Task: estimate the optPBE-vdW result for RuRh2Ga3 (space group P4/mmm).
Answer: volume 14.0 A^3/atom

Q: What does r2SCAN meta-GGA give for MnTe8Ti (space group P422)?
A: The volume is 31.1 A^3/atom.

Q: What does DFT (PBEsol) give for Ba2PbS3 (space group P-3m1) (33% unlike-species pairs, P-3m1 ordering)?
A: The volume is 29.8 A^3/atom.

Q: What does EAM (force field) give for CuAl8 (space group I4/mmm) (+2% biaxial strain in the (001) plane)?
A: The volume is 15.1 A^3/atom.

Q: What does r2SCAN meta-GGA give for BaH6Si (space group Fm-3m)?
A: The volume is 17.3 A^3/atom.

Task: estimate the DFT (PBEsol) result for Pd4Cu5 (space group C2/m).
Answer: volume 13.0 A^3/atom

Task: estimate the DFT (PBEsol) result for S2Sc3Te2 (space group C2/m).
Answer: volume 23.9 A^3/atom

Q: What does HSE06 hybrid DFT give for Cu2ZnGaTe4 (space group I-4) (-0.5% uniaxial strain along [100])?
A: The volume is 27.2 A^3/atom.

Task: estimate the DFT (PBEsol) result for Hf5In2Sn (space group I4/mmm).
Answer: volume 20.9 A^3/atom

Task: estimate the SOGGA result for Ca3Ni8In (space group R3m) (at 5 GPa).
Answer: volume 13.7 A^3/atom

Task: estimate the DFT (PBEsol) result for Li2Nb6O30Ti7 (space group P3) (-1.5% [1-100] uniaxial strain).
Answer: volume 11.7 A^3/atom

Q: What does SevenNet-0 (machine-learned potential) give for Hf6Al2C (space group Fm-3m)?
A: The volume is 18.8 A^3/atom.

Task: estimate the DFT (PBEsol) result for AuH2LiS2 (space group Pm) (P = 3 GPa).
Answer: volume 14.2 A^3/atom

Task: estimate the r2SCAN meta-GGA result for Nb3O8Sn (space group P2).
Answer: volume 12.8 A^3/atom

Task: estimate the r2SCAN meta-GGA result for HgPb4S3Se2 (space group I4/mmm).
Answer: volume 27.3 A^3/atom

Task: estimate the DFT (PBEsol) result for BiLaO6Zn2 (space group R-3).
Answer: volume 14.2 A^3/atom

Task: estimate the r2SCAN meta-GGA result for Ag4Co3Cu (space group P4/mmm).
Answer: volume 14.5 A^3/atom

Q: What does HSE06 hybrid DFT give for C2CrSc (space group P4/nmm)?
A: The volume is 10.2 A^3/atom.

Q: What does r2SCAN meta-GGA give for HgSSnTe (space group P4/mmm) (P = 2 GPa)?
A: The volume is 25.8 A^3/atom.

Task: estimate the rev-vdW-DF2 result for AsBi3S3Te3 (space group Pm).
Answer: volume 28.8 A^3/atom

Q: What does HSE06 hybrid DFT give for CoCuNiZr (space group Pmmm)?
A: The volume is 13.0 A^3/atom.

Q: What does r2SCAN meta-GGA give for Co3Ti5 (space group P4/mmm) (P = 3 GPa)?
A: The volume is 13.9 A^3/atom.

Task: estimate the DFT (PBEsol) result for BiCs2I6Li (space group Fm-3m).
Answer: volume 42.0 A^3/atom

Task: estimate the DFT (PBEsol) result for VMo2Si3C6 (space group P3m1).
Answer: volume 11.2 A^3/atom